DFT results

Compound, Space group, System, Theory, Remark, Result
YInP2O8, I-4m2, -, r2SCAN, -, ρ 4.738 g cm⁻³; ⟨d_NN⟩ 1.661 Å; cell parameter a 6.806 Å; lattice parameter c 5.957 Å; average nearest-neighbor distance around Y (CN = 8) 2.313 Å; average nearest-neighbor distance around In (CN = 8) 2.293 Å
ordered Mg0.2Cd0.8S0.4Se0.6, R3m, lattice parameters set to MgZn4S2Se3 values, PBEsol, doubtful, average high-frequency dielectric constant 6.649; direction-averaged n(0) 2.579